## A15 Ta₃Au
TM results
DOS within ~0.4 eV of EF: 1.124 states/eV per atom

## HfNb2TiO8 (Pm), neutral O vacancy (site 1 of 8), 24-atom cell
HSE06 hybrid DFT results
remark: doubtful: the average over energy may be far from the value at the Fermi level itself, and can even change the other way
DOS within ~0.4 eV of EF: 0.199 states/eV per atom

## YbSn3, (111) film, about 11 Å thick, with Pb for the outermost Sn
DFT (PBEsol) results
nearest-neighbor distance averaged over all atoms: 3.203 angstrom
separation of the outermost nuclei along the surface normal: 8.244 angstrom
nearest-neighbor distance between a substituted site and the rest of the film: 3.283 angstrom

## PdAgZn2 (P4/mmm), Cu substituting for Pd, 1 in 8
r2SCAN meta-GGA results
remark: doubtful: it includes the strain energy of another functional's geometry
substitution energy E_sub: 1.06 eV

## Fe2 Mn1 Ni3 (100) (#129), 10.4 Å thin film
HSE06 hybrid DFT results
remark: doubtful: it includes the strain energy of another functional's geometry
surface formation energy: 1.50 J m⁻²

## Sc3InN2 (P63/mmc), C substituting for N, 1 in 12
HISS results
remark: doubtful
DOS within ~0.4 eV of EF: 0.258 states/eV per atom

## Au2 Mg1 Y1 (#194), Mg-site Cd, 1 out of 8
HSEsol results
DOS within ~0.4 eV of EF: 0.440 states/eV per atom

## Co1 Cu2 Pt2 (#160)
HSE06 hybrid DFT results
remark: doubtful: it includes the strain energy of another functional's geometry
formation energy: -0.17 eV per atom

## Ag1 Al2 Cu3 (112̄0) (#156), 8.2 Å thin film
EAM (force field) results
surface formation energy: 1.37 J m⁻²

## wolframite InTaO₄, In-site Zn, 12.5% Zn substitution
HSE06 hybrid DFT results
theoretical max. energy gap near EF: 4.861 eV
theoretical occupied-unoccupied gap: 0.246 eV
net spin magnetisation per cell: 1 μB
maximum atom-resolved spin moment: 0.193 μB

## Hg1 S2 Zn1, film, in (112̄0) orientation,, ≈8-Å-thick layer, indices in the ordered crystal's lattice basis
DFT (PBEsol) results
theoretical min. direct gap: 1.403 eV

## NbMnRuIr (F-43m), (110) surface, 8.7 Å film
TM results
theoretical bandgap energy: 0.00 eV

## BaZn (P63/mmc), (10-10) surface, 12.0 Å film
AM05 results
DOS within ~0.2 eV of EF: 0.689 states/eV per atom

## Co1 Fe1 Ni6 (#225)
r²SCAN+rVV10 results
formation energy: -0.06 eV per atom

## Y4ZnN3 (P63/mmc), neutral Y-on-Zn antisite, 48-atom cell
HSE06 hybrid DFT results
DOS within ~0.4 eV of EF: 0.354 states/eV per atom

## F1 Ga1 S1, Ga-site Sn in a sheet, 1 out of 12
DFT (PBEsol) results
remark: doubtful
VBM depth below vacuum: 6.25 eV

## Ga3Al2N2P3 (Cm), (010) surface, 5.3 Å film
DFT (PBEsol) results
E_vac − E_CBM: 4.68 eV

## beta-Ge3N4 (P63/m), Mn substituting for Ge, 1 in 18
DFT (PBEsol) results
net spin magnetisation per cell: 3 μB
maximum atom-resolved spin moment: 2.258 μB

## Ag6 Ga8 In1 (#148), neutral In antisite on the Ga site (10-fold site), 30-atom supercell, referenced to the pure elements
r2SCAN meta-GGA results
E_f: 0.13 eV

## Ni1 Si2 Zr1 (#63), Ni-site Al, 1 out of 8
SOGGA results
DOS within ~0.4 eV of EF: 0.342 states/eV per atom

## Br2 Cl4 Cs2 Te1 (101) (#139), 12.2 Å thin film
HSE06 hybrid DFT results
E_vac − E_CBM: 3.16 eV

## Cl1 I1 Pb1 (100) (#129), 7.1 Å thin film
mBEEF results
remark: doubtful: it includes the strain energy of another functional's geometry
surface formation energy: 0.04 J m⁻²

## La4AuAg2Ga (R-3m), (10-10) surface, 4.6 Å film
PET-OMAD-S (machine-learned potential) results
surface formation energy: 0.86 J m⁻²

## CoPt3 (R-3m), (10-10) surface, 7.8 Å film
DFT (PBEsol) results
magnetization M: 0.67 μ_B/atom

## C8 P4 Sn4 Ti15 W1 (#156)
r2SCAN meta-GGA results
DOS within ~0.4 eV of EF: 0.361 states/eV per atom

## Co2 Sn4 Zn1 (#166)
DFT (PBEsol) results
DOS within ~0.2 eV of EF: 0.498 states/eV per atom
G_VRH: 47.98 GPa
E_Hill: 123.8 GPa
elastic stiffness constant C11: 159.1 GPa
elastic stiffness constant C12: 68.49 GPa
elastic stiffness constant C13: 62.30 GPa

## Ni4Ga3Ge (R3), neutral Ge vacancy, 32-atom cell
HSE06 hybrid DFT results
DOS within ~0.4 eV of EF: 0.278 states/eV per atom

## C2 In1 S1 Sc4 (#187), In-site Si, 1 out of 4
HSE06 hybrid DFT results
substitution energy E_sub: 0.52 eV

## Ge2 Te3 (#166)
r²SCAN+rVV10 results
lattice constant a: 3.992 angstrom
density: 6.405 g cm⁻³
nearest-neighbor distance averaged over all atoms: 2.825 angstrom

## Bi2 Ir1 (001) (#12), 11.4 Å thin film
HISS results
remark: doubtful: it includes the strain energy of another functional's geometry
surface formation energy: 0.51 J m⁻²

## Mn5Fe3Co4Sn2Si2 (I-42m)
DFT (PBEsol) results
ΔH_mix relative to Mn₄Co₂SnSi (P4̄m2) and Fe₄Co₂SnSi (P4̄m2): 61.97 meV/atom
Hill-averaged Poisson ratio: 0.321
longitudinal wave speed cL in a polycrystal: 6.266 km s⁻¹
polycrystalline shear wave velocity: 3.218 km s⁻¹
Debye temperature (elastic): 472.5 K

## Hf2Zr3N4 (P-3m1), (10-11) surface, 10.9 Å film
DFT (PBEsol) results
surface formation energy: 2.32 J m⁻²